{"compound": "orthorhombic SrRuSn2 (041) surface", "space_group": "Cmcm, #63", "method": "r2SCAN", "vacuum work function [eV]": 3.43}
{"compound": "tetragonal Pd3PbSn5 (103) surface", "space_group": "P4/nmm, #129", "method": "r2SCAN", "vacuum work function [eV]": 4.22}
{"compound": "ZrGa", "space_group": "Cmcm", "system": "(131) surface", "method": "r2SCAN", "vacuum work function [eV]": 3.84}
{"compound": "orthorhombic ScWOs (013) surface", "space_group": "Imma, #74", "method": "r2SCAN", "vacuum work function [eV]": 3.95}
{"compound": "orthorhombic Y2Zn (112) surface", "space_group": "Pnma, #62", "method": "r2SCAN", "vacuum work function [eV]": 3.35}
{"compound": "trigonal Nb3C2S2 (0001) surface", "space_group": "P-3m1, #164", "method": "r2SCAN", "vacuum work function [eV]": 6.17}
{"compound": "monoclinic Mo3NiPt2 (001) surface", "space_group": "P21/m, #11", "system": "nonmagnetic calculation", "method": "r2SCAN", "vacuum work function [eV]": 5.12}
{"compound": "tetragonal NbGa2Al (112) surface", "space_group": "I4/mmm, #139", "method": "r2SCAN", "vacuum work function [eV]": 4.23}
{"compound": "trigonal TiPd3Cu2 (01-11) surface", "space_group": "P-3m1, #164", "method": "r2SCAN", "vacuum work function [eV]": 4.84}
{"compound": "tetragonal Rh2Pd6ZnIn7 (110) surface", "space_group": "P4/mmm, #123", "method": "r²SCAN+rVV10", "vacuum work function [eV]": 4.67}
{"compound": "Er2Pt9Ga3", "space_group": "C2/c", "system": "(011) surface", "method": "r2SCAN", "vacuum work function [eV]": 4.50}
{"compound": "monoclinic FeCoGe2 (10-2) surface", "space_group": "P21, #4", "method": "r2SCAN", "vacuum work function [eV]": 4.57}
{"compound": "trigonal LiTa2S4 (0001) surface", "space_group": "P-3m1, #164", "method": "r²SCAN+rVV10", "vacuum work function [eV]": 5.92}
{"compound": "Ta4Ga2C3", "space_group": "P-3m1", "system": "(0001) surface", "method": "r2SCAN", "vacuum work function [eV]": 4.49}
{"compound": "RhIrP", "space_group": "P4/nmm", "system": "(111) surface", "method": "r2SCAN", "vacuum work function [eV]": 5.02}
{"compound": "tetragonal TiWMn2Fe2Si2 (102) surface", "space_group": "I-42d, #122", "system": "nonmagnetic calculation", "method": "r2SCAN", "vacuum work function [eV]": 4.61}